amorphous SiO2 with 4.1 OH per nm², band of the Si-O stretch of OH bonded to Si (mixed with the motion of the slab's own bonds; bend of OH bonded to Si; the higher in wavenumber of 2 such; one mode per cell) at the reacting site after the step O-H* + O-SiH3* → (O)2SiH2* + H2 (earlier: SiH3(NiPr2) binds at O-H and loses NiPr2 as HNiPr2), 1.5 nm² cell by r²SCAN+rVV10 (remark: one small patch, and a learned potential made the glass; the product may have lower forms) -> weight of the assigned motion in the band 54 %